DFT results

Calculations on a nitrogen-on-sulfur substitution in Ta2Sb2S7 [Imm2] (Wyckoff 4d, x = 0, y = 0.11, z = 0.85) with r2SCAN+rVV10 with HSE06 band edges (remark: further charges may be stable) yield an acceptor level (0/-1) above E_v of 0.09 eV and an acceptor level (0/-1) below E_c of 0.56 eV.
Calculations on a (010)-oriented B33 PtHf surface [Cmcm] (top layer Pt, then Hf) with DFT-r2SCAN yield a surface energy per unit area of 1.87 J m-2.
Calculations on a copper interstitial defect in sphalerite-type cadmium telluride (under the most favorable growth conditions for the defect) with r2SCAN+rVV10 with HSE06 band edges yield a defect formation energy with E_F halfway between the VBM and CBM of 1.01 eV.
Calculations on an oxygen-on-fluorine substitution in lithium hexafluorogermanate [P42/mnm] (Wyckoff 4f, x = 0.28, y = 0.28, z = 0) with r2SCAN with HSE06 band edges yield an unpaired-electron count n_unp at a net charge of +1 of 2, an unpaired-electron count n_unp at a net charge of 0 of 1 and an unpaired-electron count n_unp at a net charge of -1 of 0.00.
With DFT-r2SCAN, we obtain for a (10-11)-oriented Ga3Ca3Ge3O14 surface [P321] (top layer 2 O, then Ga) a work function Φ of 6.27 eV.
With DFT-r2SCAN, we obtain for GeNb2O6 [Cc] a formation energy of -2.53 eV/atom.
Calculations on a lithium-on-zinc substitution in ZnCd2Te3 [Cc] with DD-RSH-CAM yield an acceptor level (0/-1) above E_v of 0.05 eV and an acceptor level (0/-1) below E_c of 2.13 eV.
With DFT-r2SCAN, we obtain for InCuSr2O3S [P4/nmm] a formation energy of -2.05 eV/atom.
With r2SCAN with HSE06 band edges, we obtain for a nickel-on-zinc substitution in BeZn3S4 [I-42m] (2a (0, 0, 0)) an emission FWHM at room temperature for hole capture in charge state -1 of 0.32 eV.
With r2SCAN with HSE06 band edges, we obtain for interstitial Y in rhombohedral YOF [R-3m] (remark: further charges may be stable) an emission FWHM at room temperature for hole capture in charge state +2 of 0.63 eV.
With r2SCAN+rVV10 with HSE06 band edges, we obtain for a chlorine-on-sulfur substitution in Nb2S9 [P-1] (2i site at (0.4, 0.09, 0.21), under the growth conditions most favorable for the defect) a defect formation energy with E_F halfway between the VBM and CBM of 0.18 eV.
Calculations on a missing selenium atom in PdGeSeS2 [C2/m] with r2SCAN+rVV10 with HSE06 band edges (remark: further charges may be stable) yield an unpaired-electron count n_unp at a net charge of 0 of 0.00, an unpaired-electron count n_unp at a net charge of -1 of 1 and an unpaired-electron count n_unp at a net charge of -2 of 0.00.
Calculations on a potassium-on-barium substitution in HfBaSi3O9 [P-6c2] with r2SCAN with HSE06 band edges (remark: further charges may be stable) yield a zero-phonon line (ZPL) for electron capture at q = 0 of 5.15 eV, a Franck–Condon shift for electron capture at charge 0 of 1.48 eV, a mean phonon energy ħω for electron capture at q = 0 of 72 meV, a lower limit on the Huang–Rhys factor for electron capture by a center of charge 0 of 20.5, a classical activation energy for non-radiative electron capture by a centre of charge 0 of 2.28 eV and an emission peak energy for radiative electron capture in charge state 0 of 3.67 eV.
With DFT-r2SCAN, we obtain for a self-localized hole in Ga3InN4 [P3m1] (remark: no self-trapped carrier was found) a polaron binding energy of 0.00 eV.
Calculations on a (001)-oriented double perovskite RuNiLa2O6 surface (top layer 2 O, then NiRu, from the bulk band edges) with DFT-r2SCAN yield an ionization potential (IP) of 4.78 eV.
Calculations on a neutral missing vanadium atom in L12 Rh3V (V-rich conditions) with DFT-r2SCAN yield an unrelaxed formation energy E_f of 3.23 eV and a change in net magnetisation of 0.0 μ_B.
Calculations on the (201) surface of Ce2Pd2Cd [P4/mbm] (ending in half a plane of Cd over Ce) with DFT-r2SCAN yield a surface relaxation Δz of the outer Cd atoms (relative to the slab center, outward positive) of -0.36 angstrom.
With DFT-HSE06, we obtain for a random mixed crystal of As2S2.688Se0.312 [P21/c] an energy gap to the conduction band edge at the Γ point of 2.65 eV and a conduction band edge near k = (0.23, 0.31, −0.28) relative to the VBM of 2.71 eV.
With DFT-HSE06, we obtain for Sc on Al's site next to a vacancy of Al in wurtzite AlN [P63mc] (remark: Sc_Al–v_Al can rearrange into a lower defect) a triple acceptor level (-2/-3) above E_v of 2.77 eV and a triple acceptor level (-2/-3) below E_c of 2.83 eV.
Calculations on a random mixed crystal of Bi2Fe2Al2O9 [Pbam] with r2SCAN+U yield a mixing energy of 12.5 meV atom⁻¹, a regular solution parameter Ω of 0.188 eV per shared site, a crystallographic density D_x of 6.30 g cm⁻³ and a volume in excess of the Vegard's law prediction of 0.0 %.
Calculations on the (010) surface of Cr7(PO4)6 [P-1] (ending in O (out of CrO3) over CrO2 (out of CrO3) and P) with r2SCAN+U yield an onset of empty surface states below the bulk CB edge of 0.50 eV and an isotropic surface stress f (tensile positive) of 0.8 N/m.
With DFT-r2SCAN, we obtain for a (10-10)-oriented Ga5AuSc3 surface [P-62m] (top layer Sc, then Ga) an isotropic surface stress f (tensile positive) of 2.0 N/m.
With DFT-r2SCAN, we obtain for a (110)-oriented Rb2AgS3C3N3 surface [P21/c] (top layer a half-occupied layer of Ag, then Ag) a surface relaxation Δz of the outer Ag atoms (relative to the slab center, outward positive) of -0.74 angstrom.
Calculations on a neutral Zr vacancy in Zr5CuSn3 [P63/mcm] (site 6g at 0.26 0 0.25, Zr-rich) with DFT-r2SCAN yield a formation enthalpy of 2.06 eV.